WC run on Hf4Zr2NbN7 (space group C2/m, monoclinic) finished: density of states within about 0.4 eV of the Fermi energy = 0.331 states/eV per atom
r²SCAN run on Au4Cu2Pd3In3 (space group P3m1, trigonal) finished: density of states within about 0.4 eV of the Fermi energy = 0.404 states/eV per atom
WC run on ZrWO2 (space group P-6) finished: density of states within about 0.4 eV of the Fermi energy = 0.586 states/eV per atom
PBE+D3 run on SnGeSe4 (space group P-3m1, trigonal) finished: density of states within about 0.4 eV of the Fermi energy = 0.286 states/eV per atom
GGA-PBE run on HfCo6Si2Ge4 (space group P-6m2) finished: density of states within about 0.4 eV of the Fermi energy = 0.627 states/eV per atom
optB86b-vdW run on V6CN5 (space group P2/m), +2% biaxial strain in the (001) plane, other dimensions held finished: density of states within about 0.4 eV of the Fermi energy = 0.867 states/eV per atom
LDA (VWN) run on Mn2OS (space group R-3m, rhombohedral), ferromagnetic (10-10) sheets with alternating magnetization finished: density of states within about 0.4 eV of the Fermi energy = 0.631 states/eV per atom, max. atomic spin moment ms = 3.757 μ_B
GGA-PBE run on HfZrSi4 (space group P2/c, monoclinic), in the HfTiSi4 lattice finished: density of states within about 0.4 eV of the Fermi energy = 0.308 states/eV per atom
r2SCAN+rVV10 run on Ge2V2Te5 (space group P-3m1, trigonal), P-3m1 site ordering, fraction of unlike pairs = 0% (remark: doubtful) finished: density of states within about 0.4 eV of the Fermi energy = 0.649 states/eV per atom, spin polarisation near the Fermi level = 59.61 %
WC run on Nb3WO8 (space group P2/m) finished: density of states within about 0.4 eV of the Fermi energy = 0.453 states/eV per atom
r²SCAN run on WReO6 (space group P4/mmm, tetragonal) (remark: doubtful) finished: density of states within about 0.4 eV of the Fermi energy = 0.167 states/eV per atom
SCAN run on HgInSnO4 (space group Pmc21, orthorhombic) finished: density of states within about 0.4 eV of the Fermi energy = 0.143 states/eV per atom